DFT results

Calculations on Sc₂V₃O₈ [C2/m] with HSE06 yield a net spin moment of 0.00 Bohr magnetons per atom.
Calculations on the Cᵢ defect in ordered Mg₀.₂Zn₀.₈Te [P3m1] with r2SCAN+rVV10 yield a volume change on inserting one C atom of 3.5 Å³ and a Δμ_tot of the cell upon incorporation of a single C atom of 0.00 μB.
With r2SCAN, we obtain for MnGaAl2 [I4/mmm] a mass density of 5.07 g/cm3, a decomposition energy (negative if stable) of 23 meV/atom, an atomization energy per atom of 3.49 eV/atom and a total DOS at the Fermi energy of 0.33 per eV per atom.
With r2SCAN, we obtain for the In₂(CN₂)₃ (011̄2) surface [R3̄c] an ionization potential of 6.64 eV.